At the optB88-vdW//rev-vdW-DF2 level, adsorbed H2 on Ru(0001) with preadsorbed CH2CHCHCH2 at 2.0 per nm² (periodic surface cell of 1.02 square nanometres) (remark: the same calculation in rev-vdW-DF2 missed its lab check on clean surfaces; an adsorbed state may be short-lived; it may split as it lands) shows a ΔE_ads relative to the clean surface (positive = weaker adsorption) of 0.07 eV.
At the PBEsol ΔSCF on r2SCAN+rVV10 geometries level, an N atom (in C8H21HfN2O; bonded to 2 C and Hf) of the adsorbed product of the step O-Hf(NEt2)3* + H2O → O-Hf(NEt2)2(OH)* + HNEt2 (earlier: Hf(NEt2)4 binds at O-H and loses NEt2 as HNEt2) on hydroxylated monoclinic HfO2(-111), with 2.3 terminal OH and 2.3 bridging OH per nm² (coverage 0.76 per nm²) (remark: not checked against measurements; the product may have lower forms) shows a core-level N 1s binding-energy shift (relative to N bonded to 2 C and Hf in gaseous Hf(NEt2)4) of 0.09 eV.
At the LAK level, the strontium calcium indium germanide SrCa2In2Ge (space group Cmcm) (r2SCAN-relaxed structure, a < b < c) shows a ballistic conductance per unit area across the (111) plane of 0.341 ×10¹⁵ S/m².
According to transition-state theory on ωB97M-V//r2SCAN+rVV10, the reaction PH3 → PH2* + H* (opening one of the surface's Si-Si bonds) on Cl-passivated Si(100)-2×1 with each dimer atom bonded to one Cl (supercell area 1.18 nm², p_gas = 10 Pa) (remark: r2SCAN+rVV10 missed its lab check on sticking probabilities; the product can fall back, so it assumes a further step that takes 1 s; with estimated vibrations) has a log10 of the site-normalized net reaction rate in s⁻¹ at 150 °C, with competing channels neglected of -21.9, a log10 of the site-normalized net reaction rate in s⁻¹ at 250 °C, with competing channels neglected of -17.6, a log10 of the site-normalized net reaction rate in s⁻¹ at 350 °C, with competing channels neglected of -15.8 and a log10 of the site-normalized net reaction rate in s⁻¹ at 450 °C, with competing channels neglected of -15.4.
At the r2SCAN+rVV10 level, one H2O molecule in hydrogenated amorphous carbon (a-C:H) with 36% H (modelled as C96H54) (at one cell's lowest site, centred 2.35 Å from the nearest atom of the undisturbed glass, closest contact H to H 1.95 Å) (remark: not checked against measurements; the glass is a bond-switching model; for the intact gas, which may also react with the glass) shows an energy of solution from the gas phase (negative if energetically favourable) of -0.45 eV and a ZPE correction to the solution energy of 0.05 eV.
At the r2SCAN-D4//ωB97X-D3(BJ) level, the gas-phase dissociative ionization e⁻ + AlCl(OtBu) → Al(OtBu) + Cl⁺ + 2 e⁻ (remark: not checked against measurements) shows a thermodynamic threshold energy at 0 K of 16.32 eV.
According to CCSD(T)//ωB97X-D3(BJ), the AlCl⁺ + NCO + 2e⁻ channel in electron ionization of gas-phase AlCl(NCO) (remark: not checked against measurements) has a thermodynamic threshold energy at 0 K of 12.38 eV.
According to r2SCAN+rVV10, a wurtzite-phase Al0.67Sc0.33N (0001) layer between two grounded Ti-terminated TiN (111) contacts (8 cation planes thick, ordered alloy with zigzag chains of the rarer cation, at -1% biaxial strain, rock-salt TiN strained to fit the film, abrupt single-domain model) (remark: not checked against measurements) has a mean cation–anion relative polar displacement along the plane normal in the bulk of 0.54 Å.
At the rev-vdW-DF2 level, ZrCp(NMe2)3 adsorbed on bare Ir(111) (coverage 0.98 per nm², intact) (remark: at best metastable, as a reacted form is lower in r2SCAN+rVV10) shows a shortest N-Ir bond length between adsorbate and surface of 2.20 Å.
According to rev-vdW-DF2 on r2SCAN+rVV10 geometries, one N2 molecule in densified SiO2 glass (lowest-energy interstitial site of one cell, centre 2.89 Å from the nearest pristine host atom, shortest contact with the host N···O 2.78 Å) (remark: not checked against measurements; the glass is a bond-switching model) has an energy of solution from the gas phase (negative if energetically favourable) of -0.06 eV.
According to TASK on r2SCAN+rVV10 geometries, a short-circuited Pt(001)/PbZr0.5Ti0.5O3(001)/Pt(001) capacitor with a tetragonal P4mm film (17 cation planes thick, ending in (Zr,Ti)O2, ordered alloy, fcc Pt strained to fit the film, abrupt single-domain model) (remark: not checked against measurements) has an out-of-plane E-field in the film (negative if depolarizing) of -1.5 MV/cm.
According to HSE06, a Si_3≡Si• defect near the interface of the HfO2/SiO2/Si(001) stack (0.4 Å into the Si from interface 1, the upper (001) face of Si against SiO2, total charge +1, reaction: Si-H + H on an anion → bare Si + H2) (remark: one path at one site in one model; the reactants have a lower arrangement; this method missed its lab check) has an energy barrier from the initial state to the transition state of 1.17 eV.
At the HSE06 level, the Au(Zn) defect in wurtzite zinc oxide (space group P63mc) (charge +2, spin 1/2, about Cs symmetry, nucleus: O with 1 Au at 2.02 Å and 3 Zn at 2.02 to 2.05 Å, 2.79 Å from the atom with the most spin) shows an a_iso(¹⁷O) of -0.95 MHz, a ¹⁷O anisotropic hfi parameter (A∥ − a)/2 of -3.84 MHz, an electric quadrupole interaction constant eQV_zz/h of O-17 of -6.58 MHz, an electric field gradient asymmetry parameter of 0.08, a net unpaired spin inside the atomic Voronoi polyhedron of 0.012 electrons and a p-projected spin magnetization within the atom's PAW sphere of 0.012 electrons.
According to HSE06, the As(Mo) defect in hexagonal molybdenum ditelluride (remark: this method missed its lab check on levels) has a ZPL position for hole capture by a center of charge -1 of 0.65 eV, a Franck-Condon shift dFC for capture of a hole by a center of charge -1 of 0.10 eV, a ⟨ħω⟩ (h⁺ capture, initial q = -1) of 17 meV, a lower bound on the HR factor for hole capture at charge -1 of 5.8, a classical activation energy for non-radiative capture of a hole by the defect with charge -1 of 0.80 eV and an Eem (radiative h⁺ capture, initial charge -1) of 0.56 eV.
According to r2SCAN+rVV10, Mo_4 cluster on an h-BN monolayer (lowest in energy among the flat-lying isomers) (remark: the flat form isn't level) has a shortest intracluster Mo–Mo distance of 2.24 Å, a distance to the nearest surface N atom of 2.25 Å, a net Bader charge of the cluster of 0.54 e, a cluster net spin magnetic moment from Hirshfeld analysis of 0.0 μB and an adhesion energy of the cluster to the support, without cluster relaxation energy (positive = attractive) of 1.37 eV.
At the detailed balance with unit sticking on r2SCAN+rVV10//rev-vdW-DF2 level, AlH2(CH3) adsorbed on the Al-terminated (110) surface of γ-TiAl (remark: the same calculation in rev-vdW-DF2 missed its lab check on binding energies; the slab's lower magnetic state isn't used) shows a log₁₀ of the desorption rate coefficient in s⁻¹ at 200 °C of -6.5, a log₁₀ of the desorption rate coefficient in s⁻¹ at 300 °C of -2.4 and a log₁₀ of the desorption rate coefficient in s⁻¹ at 400 °C of 0.4.